{"compound": "a-Hf2Si2N2O5", "system": "F(O) center, site-to-site average", "method": "HSE06", "remark": "this method failed its lab check in oxides; a learned potential made the glass; only 3 of 6 sites gave a value", "effective Hubbard correlation energy U of the defect in the 0 charge state [eV]": -0.44}
{"compound": "amorphous HfAl2O5", "system": "S on Al's site, mean over sites", "method": "HSE06", "remark": "this method failed its lab check; a learned potential made the glass", "effective Hubbard correlation energy U of the defect in the +2 charge state [eV]": -3.00, "effective Hubbard correlation energy U of the defect in the +1 charge state [eV]": 2.86}